With GGA-PBEsol, we obtain for La2RuLi3 [R-3m] (on the lattice of La2RuZn3) an average DOS within approximately ±0.2 eV of the Fermi level of 0.740 states/eV per atom, a ħω_p (directional average) of 3.449 eV, an in-plane Drude plasma frequency of 3.558 eV, an intraband plasma frequency ωp (E ∥ c) of 3.221 eV, a ρ0λ averaged over transport directions of 14.63 10⁻¹⁶ Ω m² and an in-plane ρλ product of 13.38 10⁻¹⁶ Ω m². With r²SCAN, we obtain for AlBP₂ [P3m1] (at 3 GPa) a calculated Eg of 0.7 eV.